First-principles data

C15b Ni4MgY; DFT-PBEsol; bulk modulus 139 GPa
ScCu2YTe4 [P2/m, #10]; DFT (r2SCAN); bulk modulus 47 GPa
ScAuSi [P-6m2]; DFT (r2SCAN); bulk modulus 125 GPa
CsSrBr3 [Pnma]; DFT (r2SCAN); bulk modulus 18 GPa
Pd6Au3In [P21/m]; DFT (r2SCAN); bulk modulus 162 GPa
LuTlTe2 [R-3m, #166]; r2SCAN+rVV10; bulk modulus 38 GPa
AlTa3B8 [P6/mmm, #191]; DFT (r2SCAN); bulk modulus 265 GPa
Ga5PtY [P4/mmm, #123]; DFT (r2SCAN); bulk modulus 93 GPa
SrMgIn2 [Pnma]; r2SCAN+rVV10; bulk modulus 41 GPa
Cd2SnSiAs4 [I-4]; DFT (r2SCAN); bulk modulus 61 GPa
IrTcHf2 [Fm-3m, #225]; DFT (r2SCAN); bulk modulus 216 GPa
Pt3OsSi4 [Pm, #6]; DFT (r2SCAN); bulk modulus 205 GPa
Zr6Sn2O [P4/mnc]; DFT-PBEsol; bulk modulus 128 GPa
Nb3Rh7 [Cmmm]; DFT (r2SCAN); bulk modulus 262 GPa
Zr8C3N2 [C2/m, #12]; DFT (r2SCAN); bulk modulus 161 GPa
SnMgCu2Te4 [I-42m, #121]; r2SCAN+rVV10; bulk modulus 50 GPa
Sc2TlP [R-3m]; r2SCAN+rVV10; bulk modulus 76 GPa
Zr4Sr3BaSe12 [Pm, #6]; DFT (r2SCAN); bulk modulus 49 GPa
In5Hg4Te [R-3m, #166]; r2SCAN+rVV10; bulk modulus 40 GPa
Lu2Ba3O6 [I4/mmm, #139]; DFT-PBEsol; bulk modulus 97 GPa
Gd5Ru2O12 [C2/m]; DFT (r2SCAN); bulk modulus 162 GPa
CrZn3N4 [Pmn21, #31]; DFT (r2SCAN); bulk modulus 169 GPa
InCuGeSe4 [I-4, #82]; DFT (r2SCAN); bulk modulus 37 GPa
Ba2CaRh [C2/m]; r2SCAN+rVV10; bulk modulus 13 GPa